tetragonal Ta4N5 (I4/m, No. 87), Ni substituting for Ta by PBEsol on r2SCAN geometries (remark: not checked against measurements) → solution energy of Ni relative to bulk Ni and bulk Ta 3.61 eV
α-cristobalite SiO2(101) with 4.9 single silanols per nm², band of the bend of OH bonded to Al (mixed with the motion of the slab's own bonds; the lower in wavenumber of 2 such; one mode per cell) at the reacting site before the step Al-O-H* + Hf(NMe2)4 → Al-O-Hf(NMe2)3* + HNMe2 (earlier: AlMe3 monomer binds at O-H and loses Me as CH4, then H2O replaces the grafted group's Me with OH, releasing CH4 (twice)), 1.6 nm² cell by r2SCAN+rVV10 (remark: such values missed their lab check in r2SCAN+rVV10; less sure, as it couples to atoms that were held) → ν̃_harm 670 cm⁻¹
cubic AlAs (aluminium arsenide) (F-43m, No. 216), B_Al at the As core of the 30° Shockley partial dislocation, Burgers vector 1/6⟨112⟩, line along ⟨110⟩, glide plane (111), core structure: glide set, with its core atoms paired along the line, one defect per 16.1 Å of line by r2SCAN → nearest-neighbour distance of B in the bulk, charge state 0 2.17 Å, Löwdin charge of B in the bulk, charge state 0 -0.33 e, relaxation volume in the bulk, charge state 0 -20.9 Å³
elementary reaction MoO2Br2(ads) + SiI3(ads) → MoO2Br(ads) + SiBrI3(ads) on Mo/Si-terminated tetr-MoSi2(110) by RPBE//rev-vdW-DF2 (remark: a much lower path may exist) → activation barrier with respect to the separately adsorbed reactants 1.26 eV
Zr at an Ru site in a-Ru46W28N26, mean across local environments, one per site by r2SCAN (remark: not checked against measurements; a learned potential made the glass; the glass settled further at some sites; only 2 sites gave a value) → site-substitution energy against elemental bulk Zr and Ru -1.61 eV
ZrSiO4 (I41/amd), P on Si's site next to interstitial H, charge 0, atom: P with 1 H at 1.39 Å and 4 O at 1.61 to 1.67 Å, part of the defect by r2SCAN → ground-state Bader charge of P 3.55 e
W(110) loaded with 14.2 F per nm², starting from the bare surface, one impact of a neutral 25 eV Ar atom, along the surface normal, aimed 0.1 Å off the outermost atom (F), line of flight 0.08 Å from F located 1.6 Å above the top and 1.37 Å from W at the top, substrate at 0 K, at maximum projectile force by RPBE on r2SCAN geometries (remark: not checked against measurements; one trajectory, not a mean) → potential energy change ΔE_pot from the resting slab and far-off projectile 11.33 eV
the aqueous cleavage of the Ge-Si bond of GeH3-SiH3 (a cluster model of SiGe) by F⁻ with NH4⁺, 3 further explicit waters, etchant at 1 mol/L, its parts already together, direct path with no adduct by ωB97M-V/C-PCM//B3LYP-D4 (remark: this method missed its lab check; rough, as its top isn't a saddle; ωB97M-V's barriers for Ge and SiGe are far above those from measured etch rates) → largest free energy barrier at 25 °C measured from the reactants or any preceding minimum 173.5 kJ mol⁻¹, log10 of the per-bond transition state theory rate in s⁻¹ at 25 °C with 1 M preformed etchant complex -17.6
the reaction Al(CH3)3* + NiCl2* → Al(CH3)3Cl* + NiCl* on Ni(111) by RPBE//rev-vdW-DF2 (remark: only an estimate, as no saddle converged) → activation barrier with respect to the separately adsorbed reactants 0.68 eV
wurtzite gallium mononitride, vacancy on the Ga sublattice neighboring Sc substituting for Ga, charge 0, spin 3/2, about Cs symmetry, nucleus: N with 3 Ga at 1.94 to 1.95 Å, 3.61 Å from the atom with the most spin by HSE06 → a_iso(¹⁴N) 12.0 MHz, ¹⁴N anisotropic hyperfine constant b (A∥ = a + 2b) 12.4 MHz, CQ(¹⁴N) 3.96 MHz, η 0.04, Voronoi spin population of the atom 0.818 electrons, atomic s spin population ρs (PAW sphere) 0.023 electrons
Si–O bond cleavage in SiF3-OSi(OH)3 (a cluster model of SiO2) by HF in aqueous solution, associative attack at 1 molar etchant, with 2 more water molecules included explicitly by DLPNO-CCSD(T)/CBS//B3LYP-D4 plus ωB97M-V/SMD solvation (remark: this method missed its lab check) → Gibbs free energy of the product complex relative to the separated reactants at 25 °C 25.4 kJ mol⁻¹
Zn-on-Al substitutional defect near the amorphous Al2O3/amorphous InGaZn4O7 heterointerface, 5.1 Å deep in the a-Al2O3 layer measured from interface 2, bonded to 5 O by HSE06 (remark: one site in one model; shallow levels aren't counted; includes a wider rearrangement of the stack) → preferred charge state for a Fermi level at the valence band top of amorphous InGaZn4O7 1 e, stable charge q with the Fermi energy at the amorphous InGaZn4O7 conduction-band edge -1 e
GaN(1-100)–SiO2 interface structure, N atom (bonded to 4 Ga at 1.92 to 1.99 Å; 3.3 Å from the defect's centre; 3.5 Å into the GaN from the interface) at an N vacancy (charge -1; 4.4 Å into the GaN from the interface) in a stack by PBEsol ΔSCF on HSE06 geometries (remark: atoms' shifts narrowly missed their lab check; one small model of the interface) → EB(N 1s) − ⟨EB⟩(N 1s inside defect-free GaN) -0.61 eV, N 1s binding energy shift due to initial-state effects, relative to the line averaged over the GaN interior before the defect is introduced -0.52 eV, final-state shift ΔE_fin(N 1s) relative to the defect-free GaN interior mean -0.09 eV
dissociation of adsorbed CHCHCHCHCH into adsorbed CHCHCHCH and CH on the Al-terminated Ni2Al3(10-11) surface by optB88-vdW//rev-vdW-DF2 (remark: not checked against measurements) → ΔE_rxn (species adsorbed separately) -0.66 eV
3C-carborundum, Mo substituting for Si, 3C polytype, charge 0, spin 1, about Td symmetry, nucleus: Si with 4 C at 1.88 to 1.89 Å, 6.17 Å from the atom with the most spin, mean of 12 alike by HSE06 → Voronoi spin population of the atom 0.001 electrons
hydroxylated monoclinic HfO2 (-111) with terminal and bridging OH densities of 2.3 and 2.3 nm⁻², after substitution of F for OH at 4.6 nm⁻², one impact of a neutral 25 eV Ar atom, normal incidence, aimed 0.1 Å from the highest Hf atom, on a line passing 1.88 Å from an F 0.6 Å above the top and 0.10 Å from an Hf 0.4 Å below the top, slab at 0 K by r2SCAN molecular dynamics (remark: not checked against measurements; the total energy wasn't well conserved; one trajectory, not a mean) → kinetic energy retained by the reflected argon 11.03 eV, retained energy fraction of reflected Ar 44.1 %
exit-channel complex of the protolysis PtF6(g) + HBr(g) → PtBrF5(g) + HF(g), triplet state by PBE0-D3(BJ)//ωB97X-D3(BJ) (remark: not checked against measurements; strong spin-orbit coupling is left out) → relative enthalpy at 298 K (vs. separated reactants) -165.9 kJ mol⁻¹
cubic NiAl (nickel monoaluminide) (Pm-3m, No. 221), Cd substituting for Al by PBEsol on r2SCAN geometries (remark: not checked against measurements) → solution energy of Cd relative to bulk Cd and bulk Al 1.68 eV
amorphous multicomponent oxide with In, Ga and Zn cations in a mole ratio of 1:1:2, Zn atom (neighbours O at 1.90, 1.96 and 2.00 Å; H at 1.64 Å; nearest metal Zn at 2.70 Å; 1.64 Å from the defect) at an O vacancy with one H 3.1 Å away (charge -1; as H on metal; the missing O was bonded to 1 In, 1 Ga and 2 Zn; the metals nearest to the vacant site are In at 1.7 Å, In at 2.1 Å, Zn at 2.2 Å, Ga at 2.7 Å and Zn at 3.2 Å) by LAK on r2SCAN geometries (remark: such values missed their lab check; a learned potential made the glass; metals trap two of the electrons, and in HSE06 such forms are almost never as stable as charge +1; includes a lasting rearrangement of the glass) → ⁶⁷Zn quadrupole coupling constant (C_Q) -17.3 MHz, quadrupole asymmetry parameter η 0.86
a-InGaO (In:Ga = 1:5), Ga atom (bonded to 5 O; 3.38 Å from the defect) at interstitial H (charge -1; as a hydroxyl; nearest metals Ga at 2.4 Å, Ga at 2.5 Å, In at 2.6 Å, Ga at 3.0 Å and Ga at 3.1 Å) by HSE06 on r2SCAN geometries (remark: such values missed their lab check; a learned potential made the glass; metals trap two of the electrons, and in HSE06 such forms are almost never as stable as charge +1) → ⁷¹Ga QCC (C_Q) -17.0 MHz
bare MgO(100), ligand transfer O* + BF3 → O-BF2* + F*, which hands F to a top Mg atom (originally bonded to 5 O), 1.41 nm² cell by r2SCAN+rVV10 (remark: not checked against measurements) → pre-reaction adsorption energy, negative for a bound state -2.31 eV, product energy with respect to the separated reactants -0.04 eV
AlH(CH3)2 adsorbed on Al-terminated RuAl(100) precovered with 2.5 ethylcyclopentadienyl (EtCp) per nm², surface cell area 1.61 nm² by optB88-vdW//rev-vdW-DF2 (remark: the search may have missed a lower arrangement of the layer; a rough estimate, and no saddle) → E_pen through the adlayer (relative to the gas phase) 0.25 eV
hexagonal Ru (elemental ruthenium) (P63/mmc, No. 194), Mn_Ru-N_i pair, 96-site supercell, pair separation 4.26 Å, 1 common host neighbor, N coordinated by 6 Ru by RPBE on rescaled r2SCAN geometries (remark: not checked against measurements; the functionals find different magnetic states) → binding energy of the complex (positive if association is favoured) 0.015 eV
tetragonal TaAl3 (tantalum trialuminide) (I4/mmm, No. 139), D0₂₂, ideal shear in the (001)[010] system, relaxed (other stresses zero) by RPBE → shear stress (true) at 1.4% applied shear strain 1.40 GPa, shear stress (true) at 3.5% applied shear strain 3.46 GPa, shear stress (true) at 7% applied shear strain 6.71 GPa, shear stress (true) at 10.5% applied shear strain 9.58 GPa, shear stress (true) at 14% applied shear strain 11.9 GPa, shear stress (true) at 17.5% applied shear strain 13.6 GPa
amorphous In-Ga-Zn oxide (In:Ga:Zn = 1:2:1), Ga atom (with a share of the trapped electrons; neighbours O at 1.86, 1.87 and 1.92 Å; nearest metal In at 2.64 Å; 1.7 Å from the defect) at an O vacancy (charge 0; the missing O was bonded to 1 In, 1 Ga and 1 Zn; nearest metals In at 1.3 Å, Ga at 1.7 Å, Zn at 3.2 Å, In at 3.4 Å and Zn at 3.5 Å) by LAK on r2SCAN geometries (remark: such values missed their lab check; a learned potential made the glass; includes a lasting rearrangement of the glass) → ⁷¹Ga QCC (C_Q) -14.5 MHz, quadrupole asymmetry parameter η 0.69
a-InGaO (In:Ga = 2:1), O atom (bonded to 3 In and 1 Ga; to 2 In and 1 Ga without the defect; 3.01 Å from the defect) at an O vacancy holding two H (charge 0; as two H on metals; the missing O was bonded to 2 In and 2 Ga; nearest metals Ga at 2.0 Å, Ga at 2.0 Å, In at 2.6 Å, In at 2.6 Å and Ga at 3.5 Å) by HSE06 on r2SCAN geometries (remark: such values missed their lab check; a learned potential made the glass) → electric quadrupole coupling constant C_Q of the O-17 nucleus 4.04 MHz
isolated Ag(ads) on biaxially strained Cu(100) (ε = −1.5%, compressive) by PBEsol (remark: not checked against measurements) → hopping barrier along the easiest diffusion direction 0.425 eV
diamond(111), with one H on each top C atom, after adsorbing 6.8 HF per nm², 0.88 nm² surface cell by r2SCAN+rVV10 (remark: a rebuilt layer, which a real surface needn't reach) → mean Bader charge of added H bonded to 1 F 0.76 e, mean H-F bond length for added H bonded to 1 F 0.960 Å
CoF2(110) facet, vacancy left by removing a top Co atom (originally bonded to 5 F) and 2 F, 1.25 nm² surface cell by rev-vdW-DF2//r2SCAN+rVV10 (remark: not checked against measurements; its electronic state is in doubt) → change in energy once the other metal atoms can change sites -0.46 eV
cubic OsAl (Pm-3m, No. 221), Y diffusing by the vacancy mechanism, substituting for Os, as a complex with a vacant Os site by RPBE on r2SCAN geometries (remark: the same calculation in r2SCAN missed its lab check; an upper bound) → Q at fixed vacancy concentration 2.44 eV
a Si dangling bond (backed by three N) with added F near the interface of Si3N4 on the polar faces of Al0.25Ga0.75N, 1.0 Å into the amorphous Si3N4 from interface 2, the N face, (000-1), of Al0.25Ga0.75N against Si3N4 by r2SCAN (remark: one site in one model; one charge is only metastable; the glass itself may hold the carrier; a lower structure may be missing; the carrier is trapped on other atoms nearby; the same calculation in HSE06 missed its lab check) → ε(+1/0) − E_VBM, Al0.25Ga0.75N 0.42 eV
cubic Ni3Si (trinickel silicide) (Pm-3m, No. 221), Mn in an interstitial position by PBEsol on r2SCAN geometries (remark: not checked against measurements; it pushes an atom of Ni off its site) → heat of solution of Mn from bulk manganese 4.06 eV